Simulation summary

N substituting for one Ti atom at a depth of 1.3 Å in Al-terminated γ-TiAl(110) (indices of the four-atom cell, N relaxes off the site) was studied in BEEF-vdW on rescaled rev-vdW-DF2 geometries (remark: the same calculation in rev-vdW-DF2 missed its lab check on pure metals), where its substitution energy (N taken from gaseous NH3 minus 3/2 H2, Ti returned to solid Ti) equals 0.91 eV and its segregation energy (from the like site 4.2 Å deep, negative if this site is favored) equals 0.16 eV.
Within r2SCAN+rVV10 on rescaled rev-vdW-DF2 geometries, substitutional Br on the Ti site 4.5 Å below the Si-terminated C49-TiSi₂(021) surface (axes a < c < b, Br relaxes off the site) (remark: the same calculation in rev-vdW-DF2 missed its lab check on pure metals; the real surface would probably be partly covered by its own adatoms; metastable, as a structure with a displaced host atom lies over 1 eV lower) is found to have a substitution energy (Br taken from gaseous HBr minus ½ H2, Ti returned to solid Ti) of 7.11 eV.
a single tungsten solute atom on a substitutional site 1.8 Å below the (100) surface of rhodium was studied in r2SCAN+rVV10 on rescaled rev-vdW-DF2 geometries (remark: the same calculation in rev-vdW-DF2 missed its lab check on pure metals), where its substitution energy (W taken from solid W, Rh returned to solid Rh) equals -1.39 eV and its segregation energy (from the like site 3.7 Å deep, negative if this site is favored) equals -0.56 eV.
RuSi(110) (CsCl prototype, Ru/Si termination) with Ni on one Si site 4.2 Å deep was studied in BEEF-vdW on rescaled rev-vdW-DF2 geometries (remark: the same calculation in rev-vdW-DF2 missed its lab check on pure metals), where its substitution energy (Ni taken from ferromagnetic solid Ni, Si returned to solid Si) equals 1.34 eV.
Within RPBE on rescaled rev-vdW-DF2 geometries, F in place of one Si atom 0.6 Å below the Si-terminated hexagonal MoSi2(10-11) surface (F relaxes off the site) (remark: the same calculation in rev-vdW-DF2 missed its lab check on pure metals; metastable, as a structure with a displaced host atom lies over 1 eV lower) is found to have a substitution energy (F taken from gaseous HF minus ½ H2, Si returned to solid Si) of 0.61 eV and a segregation energy (from the like site 4.5 Å deep, negative if this site is favored) of -3.04 eV.
a single platinum solute atom on a substitutional site 4.6 Å below the (100) surface of molybdenum was studied in r2SCAN+rVV10 on rescaled rev-vdW-DF2 geometries (remark: the same calculation in rev-vdW-DF2 missed its lab check on pure metals), where its substitution energy (Pt taken from solid Pt, Mo returned to solid Mo) equals 0.16 eV.
one phosphorus atom incorporated on the iridium sublattice of IrSi at 0.6 Å below the silicon-terminated (011) face (axes b < a < c, P relaxes off the site) was studied in r2SCAN+rVV10 on rescaled rev-vdW-DF2 geometries (remark: the same calculation in rev-vdW-DF2 missed its lab check on pure metals), where its substitution energy (P taken from gaseous PH3 minus 3/2 H2, Ir returned to solid Ir) equals 0.81 eV.
one B atom replacing one Al atom 5.3 Å under the Al-terminated (110) face of Al₃Ta was studied in RPBE on rescaled rev-vdW-DF2 geometries (remark: the same calculation in rev-vdW-DF2 missed its lab check on pure metals), where its substitution energy (B taken from gaseous BH3 minus 3/2 H2, Al returned to solid Al) equals 1.43 eV.
Within rev-vdW-DF2, the Ti_Si defect 3.8 Å beneath the Co/Si-terminated (110) surface of CoSi₂ (remark: this method missed its lab check on pure metals) is found to have a substitution energy (Ti taken from solid Ti, Si returned to solid Si) of -0.32 eV.
O in place of one N atom 2.1 Å below the TiN(100) surface was studied in r2SCAN+rVV10 on rescaled rev-vdW-DF2 geometries (remark: the same calculation in rev-vdW-DF2 missed its lab check on pure metals; run without spin, though it may be magnetic), where its substitution energy (O taken from gaseous H2O minus H2, N returned to gaseous NH3 minus 3/2 H2) equals 0.31 eV.
Within r2SCAN+rVV10 on rescaled rev-vdW-DF2 geometries, Ge_Si in δ-Ni₂Si(100) (Ni termination, depth 0.6 Å) (axes b < a < c) (remark: the same calculation in rev-vdW-DF2 missed its lab check on pure metals; the clean slab may be magnetic) is found to have a substitution energy (Ge taken from solid Ge, Si returned to solid Si) of 0.24 eV.
Within r2SCAN+rVV10 on rescaled rev-vdW-DF2 geometries, a single antimony solute atom on a substitutional site 2.2 Å below the (0001) surface of titanium (remark: the same calculation in rev-vdW-DF2 missed its lab check on pure metals; magnetic, but relaxed without spin) is found to have a substitution energy (Sb taken from gaseous SbH3 minus 3/2 H2, Ti returned to solid Ti) of -2.52 eV.
a single sulfur solute atom on a substitutional site 1.8 Å below the (100) surface of copper was studied in r2SCAN+rVV10 on rescaled rev-vdW-DF2 geometries (remark: the same calculation in rev-vdW-DF2 missed its lab check on pure metals; metastable, as the impurity lies over 1 eV lower away from the site), where its substitution energy (S taken from gaseous H2S minus H2, Cu returned to solid Cu) equals 0.78 eV and its segregation energy (from the like site 5.4 Å deep, negative if this site is favored) equals 0.12 eV.
Mg in place of one Ni atom 0.5 Å below the Ni/Si-terminated NiSi(111) surface (axes b < a < c) was studied in rev-vdW-DF2 (remark: this method missed its lab check on pure metals; a host atom moved far off its site), where its substitution energy (Mg taken from solid Mg, Ni returned to ferromagnetic solid Ni) equals 0.26 eV and its segregation energy (from the like site 4.0 Å deep, negative if this site is favored) equals -2.18 eV.
Within r2SCAN+rVV10 on rescaled rev-vdW-DF2 geometries, Al in place of one Ir atom 4.4 Å below the Al/Ir-terminated IrAl(110) surface (remark: the same calculation in rev-vdW-DF2 missed its lab check on pure metals) is found to have a substitution energy (Al taken from solid Al, Ir returned to solid Ir) of 1.97 eV.
Within r2SCAN+rVV10 on rescaled rev-vdW-DF2 geometries, As-doped stepped Ir(211) (one dopant atom on the Ir site 4.6 Å below the surface) (remark: the same calculation in rev-vdW-DF2 missed its lab check on pure metals) is found to have a substitution energy (As taken from gaseous AsH3 minus 3/2 H2, Ir returned to solid Ir) of 1.01 eV.